Calculated properties

CuAgB2S2Se2 [C2] | r2SCAN+D4 | static dielectric constant 9.8
alpha-SnO [P4/nmm], -3% uniaxial strain along [110] | DFT (LDA) (remark: without LO-TO splitting) | highest zone-center phonon 535 cm-1
rhombohedral PtNi3 [R-3m], shear strain of +4.5% between the [1-100] and [0001] directions | MEAM (force field) | lowest optical phonon at the zone centre (negative if imaginary) 77.26 cm⁻¹
cubic K2SrOsO6 [Fm-3m] | DFT (r2SCAN) | volume 15.8 Å³/atom
monoclinic SrSc2O4 [C2/m] | HISS+SOC | theoretical band gap 5.49 eV
In4Se3S [R3m], at 1.5 GPa | HSE06+D3(BJ) | volume 26.3 Å³/atom
YHfZr2N [P4/mmm] | DFT (r2SCAN) | volume 19.8 Å³/atom
tetragonal Ag3Cu [I4/mmm] | PET-OMat-S (machine-learned potential) | volume 16.4 Å³/atom
Ag5AlF8 [C2/m] | M06-SX | theoretical smallest direct gap 2.745 eV
tetragonal Zr2PtH2 [I4/mmm] | DFT (r2SCAN) | density 9.696 g/cm³ | mean distance to the nearest neighbour 2.264 Å | lattice constant a 3.262 Å | lattice constant c 12.21 Å | mean distance from the Pt site to its 20 nearest neighbours 3.187 Å
monoclinic SnZnS2 [C2] | DFT (r2SCAN) | electron effective mass 0.53 m_e
rhombohedral FrOsF6 [R-3m], biaxial ε∥ = +1%, (10-10) plane | DFT-PBEsol | largest spin moment on one atom 1.588 μB | energy relative to the unstrained cell 0.278 meV/atom | mean in-plane stress, positive in tension 0.227 GPa